DFT results

With GGA-PBEsol, we obtain for rhombohedral CdPO3 [R3] a lattice constant a of 5.584 Å, a lattice constant c of 18.41 Å, a density of 3.834 g/cm³, a mean distance to the nearest neighbour of 1.693 Å, a shortest distance from O to its first shell of neighbours of 1.494 Å and a longest distance from O to its first shell of neighbours of 1.624 Å.